At the PBEsol level, Hf substituting for Ca (site 2 of 3) in breyite (CaSiO3) (1 out of 6) (remark: doubtful: the moment doesn't fit the electron count, so bands are partly filled on this k-mesh) shows a net spin moment of the cell of 1.888 μB and a largest spin moment on one atom of 0.685 μB. At the PBEsol level, Zr substituting for Cu in CuBC4N4 (space group P-43m, cubic) (1 out of 4) shows a net spin moment of the cell of 1 μB and a largest spin moment on one atom of 0.249 μB. At the LDA level, Sb substituting for Ni in rutile NiF2 (space group P42/mnm, tetragonal) (1 out of 8) (remark: doubtful: the moment doesn't fit the electron count, so bands are partly filled on this k-mesh) shows a net spin moment of the cell of 1.625 μB and a largest spin moment on one atom of 1.491 μB. According to SCAN+rVV10, a neutral missing Ba atom (site 2 of 2) in Ba2BiNbO6 (space group R3, rhombohedral) (supercell size: 30 atoms) (remark: doubtful) has a net spin moment of the cell of 0.250 μB and a largest spin moment on one atom of 0.066 μB.